First-principles data

compound	system	method	remark	Ru 3d5/2 relative binding energy (substrate line set to zero) [eV]
clean (110)-oriented RuAl surface	surface Ru atom (bonded to H, 6 Al and 4 Ru, and to 2 Si of the adsorbate; 0.2 Å above the adsorbate-free surface's top heavy atom) beside reacted trisilylamine (split into H4NSi3 (on Al and Ru) and 5 × H (on Ru)), θ = 1.00 nm⁻²	RPBE ΔSCF on r2SCAN+rVV10 geometries	its lab check passed, but had no case like this; other products may be lower	0.52